Simulation summary

- ZrNi2Cu in Cmcm: r²SCAN E_form -0.30 eV/atom
- CsZnAuS2 in Cmme: r2SCAN+rVV10 E_form -0.94 eV/atom
- ScRh6Si3P in P-6m2: r²SCAN E_form -0.98 eV/atom
- MgHfNi2H6 in Amm2: r²SCAN E_form -0.29 eV/atom
- Cs2KEuF6 in Fm-3m: r²SCAN E_form -3.38 eV/atom
- CsMnFeS3 in C222_1: r2SCAN+rVV10 E_form -1.04 eV/atom
- K3AlZrBr10 in P1: r²SCAN E_form -1.72 eV/atom
- Si2O3I2 in Cm: GGA-PBE E_form -1.89 eV/atom
- LuFe2HfO6 in P2_1: r2SCAN+U E_form -2.83 eV/atom
- Hf2MnNi in Fm-3m: r²SCAN E_form -0.20 eV/atom
- ZrTi2Si2 in I4/mmm: r²SCAN E_form -0.70 eV/atom
- CsCo2ClF5 in Ima2: r²SCAN E_form -2.26 eV/atom
- FeBr2F in Immm: r2SCAN+U+rVV10 E_form -1.30 eV/atom
- KLi2CuMo2O8 in P-3: r²SCAN E_form -2.05 eV/atom
- Li5Ga2Al3O10 in R3m: r²SCAN E_form -2.63 eV/atom
- SrSnSe2 in P2_1/c: r2SCAN+rVV10 E_form -1.42 eV/atom